GW (G0W0 from PBE) run on HfPtS4 in P2/m, [001] axis strained uniaxially by -1.5% (remark: doubtful: the step to a band edge, which was taken from another method's bands, may not hold here) finished: calculated Eg = 1.4 eV
HSE06 run on zircon-type ScPO4 in I41/amd, -1% biaxial strain in the (001) plane finished: calculated smallest direct gap = 7.109 eV
PBEsol run on ThPd2Si2 in I4/mmm, +1.6% (001) biaxial strain finished: density of states within about 0.2 eV of the Fermi energy = 0.439 states/eV per atom, strain energy Es = 5.302 meV atom⁻¹, average in-plane stress (tensile positive) = 2.828 GPa
LDA run on ordered Hg0.5Cd0.5S0.75Se0.25 in P3m1, -0.5% (11-20) biaxial strain finished: strain energy Es = 0.291 meV atom⁻¹, average in-plane stress (tensile positive) = -0.373 GPa
PBEsol run on Co3CuIn2 in P-6m2, at 12 GPa finished: calculated Eg = 0.0 eV
HSE06 run on CdMnSe2 in Cm finished: calculated Eg = 2.4 eV
PBE run on TiMo3 in Cmmm finished: lowest zone-center optical phonon frequency (negative if imaginary) = 107.4 cm⁻¹
PBE run on Ni3ZnC in Pm-3m finished: volume = 11 A^3/atom
revPBE run on KLaHfO4 in P4/nmm finished: volume = 17 A^3/atom
LDA run on In2SeS in P-3m1 finished: volume = 27 A^3/atom
LDA run on BaSrZrNbO6 in P4mm finished: density of states within about 0.2 eV of the Fermi energy = 0.220 states/eV per atom
PBE+D3(BJ) run on epsilon-Bi2O3 in Pccn (remark: doubtful: it includes the strain energy of another functional's geometry) finished: E_f = -1.2 eV/atom; vs experiment: Bi2O3 (monoclinic, P21/c): formation enthalpy -1.19 eV/atom (298 K)
PBEsol run on TiSiN2O in Cc, +1% uniaxial strain along [001] finished: longest Ti bond length in the first coordination shell = 1.931 Å, average transverse strain = -0.281 %
r²SCAN run on MnNiF4 in P-4m2 finished: largest atomic spin magnetic moment = 4.620 μB
PBEsol run on CoCu3 in P63/mmc finished: volume = 11 A^3/atom
PBE run on LiInIr4O8 in F-43m (remark: doubtful) finished: density of states within about 0.4 eV of the Fermi energy = 0.318 states/eV per atom